Simulation summary

r²SCAN with HSE06's shift predicts that Se54Ge28In18 glass (remark: a learned potential made the glass) has a refractive index (1550 nm) of 3.468.
r²SCAN+rVV10 predicts that amorphous Ge23Sb11Se66 (remark: a learned potential made the glass; its conductivities tend to be high) has a κ_min (Cahill-Pohl, 300 K) of 0.25 W m-1 K-1, a high-temperature amorphous limit of thermal conductivity (Cahill–Pohl) of 0.26 W m-1 K-1, a vL of 2.18 km s⁻¹ and a transverse speed of sound of 1.18 km s⁻¹.
r²SCAN with HSE06's shift predicts that Y2O3-ZrO2-La2O3 glass (molar ratio 50.4:37.4:12.2) (remark: a learned potential made the glass) has a calculated Tauc optical gap of 5.251 eV and a refractive index (633 nm) of 2.032.
r²SCAN+rVV10 gives SnO2-In2O3-ZnO-WO3 glass (molar ratio 51.5:17:19.9:11.7) (remark: a learned potential made the glass; this method failed its lab check; its conductivities tend to be low) a vibrational thermal conductivity at 100 K in the Allen–Feldman model of 0.418 W m-1 K-1, a vibrational thermal conductivity at 150 K in the Allen–Feldman model of 0.548 W m-1 K-1, a vibrational thermal conductivity at 200 K in the Allen–Feldman model of 0.637 W m-1 K-1, a vibrational thermal conductivity at 250 K in the Allen–Feldman model of 0.699 W m-1 K-1, a vibrational thermal conductivity at 400 K in the Allen–Feldman model of 0.797 W m-1 K-1 and a vibrational thermal conductivity at 500 K in the Allen–Feldman model of 0.826 W m-1 K-1.
r²SCAN+rVV10 gives Hf0.76Al0.18La0.06O1.28N0.4 glass (remark: a learned potential made the glass) a phonon heat capacity Cv(100 K) in the harmonic approximation of 0.119 J/(g K), a phonon heat capacity Cv(150 K) in the harmonic approximation of 0.177 J/(g K), a phonon heat capacity Cv(200 K) in the harmonic approximation of 0.223 J/(g K), a phonon heat capacity Cv(250 K) in the harmonic approximation of 0.258 J/(g K), a phonon heat capacity Cv(300 K) in the harmonic approximation of 0.285 J/(g K) and a phonon heat capacity Cv(400 K) in the harmonic approximation of 0.319 J/(g K).
r²SCAN+rVV10 gives ZnO-Ga2O3-Al2O3 glass (molar ratio 87.6:6.7:5.6) (remark: a learned potential made the glass) a phonon heat capacity Cv(500 K) in the harmonic approximation of 0.595 J/(g K) and a phonon heat capacity Cv(600 K) in the harmonic approximation of 0.612 J/(g K).
r²SCAN gives amorphous Al52Si25Y23 oxide (remark: a learned potential made the glass) a formation energy of -3.237 eV per atom.
r²SCAN+rVV10 predicts that Te86Sb8As6 glass (remark: a learned potential made the glass) has a phonon heat capacity Cv(100 K) in the harmonic approximation of 0.172 J/(g K), a phonon heat capacity Cv(150 K) in the harmonic approximation of 0.187 J/(g K), a phonon heat capacity Cv(200 K) in the harmonic approximation of 0.193 J/(g K), a phonon heat capacity Cv(250 K) in the harmonic approximation of 0.196 J/(g K), a phonon heat capacity Cv(300 K) in the harmonic approximation of 0.197 J/(g K) and a phonon heat capacity Cv(400 K) in the harmonic approximation of 0.199 J/(g K).
r²SCAN+rVV10 predicts that N44Si56 glass (2.637 g/cc) (remark: a learned potential made the glass) has a high-frequency dielectric constant of 7.40 and a static permittivity εs of 11.5.
r²SCAN+rVV10 gives Bi2O3-Ga2O3-PbO glass (molar ratio 61.8:20:18.2) (remark: a learned potential made the glass) a high-frequency dielectric constant of 4.81 and a static permittivity εs of 23.7.
r²SCAN+rVV10 predicts that amorphous Hf83La10Sc7 oxide (remark: a learned potential made the glass) has a mass per unit volume of 8.734 g/cc, an elastic modulus (E) of 139.326 GPa, a mean cation coordination number of 6.435, an average bond length d_avg of 2.150 Å and a formation energy of -3.749 eV per atom.
r²SCAN predicts that HfO2-ZrO2-Al2O3 glass (molar ratio 67.8:23:9.3) (remark: a learned potential made the glass) has an ε(0) of 20.050.